Computed values

According to PET-OMAD-S (machine-learned potential), CdRuPSb (R3m) has a lowest zone-center optical phonon frequency (negative if imaginary) of 19.00 cm⁻¹. At the Stillinger-Weber (force field) level, ordered HgSe0.4Te0.6 (R3m) shows a lowest zone-center optical phonon frequency (negative if imaginary) of 22.61 cm⁻¹. At the PET-OMAD-S (machine-learned potential) level, InGa3Al3As7 (Cm) shows a lowest zone-center optical phonon frequency (negative if imaginary) of 46.29 cm⁻¹. According to PET-MAD-S 1.6 (machine-learned potential), rock-salt AgF (Fm-3m) (+1.2% uniaxial strain along [001]) has a lowest zone-center optical phonon frequency (negative if imaginary) of 182.6 cm⁻¹. According to PET-OMat-S (machine-learned potential), YbPd2Pb2 (I4/mmm) (remark: doubtful: it relaxed to a cell whose proportions differ from the given one's by over 8%) has a lowest zone-center optical phonon frequency (negative if imaginary) of -54.35 cm⁻¹. At the PBE+SOC level, NaAgTe (P4/nmm) shows a lowest zone-center optical phonon frequency (negative if imaginary) of 31.01 cm⁻¹. At the EAM (force field) level, Co3Au3Al2 (Fmmm) shows a lowest zone-center optical phonon frequency (negative if imaginary) of 49.72 cm⁻¹. According to PET-OMAD-S (machine-learned potential), trigonal tellurium (under uniaxial strain of -2.25% in the [11-20] direction) has a lowest zone-center optical phonon frequency (negative if imaginary) of 67.96 cm⁻¹.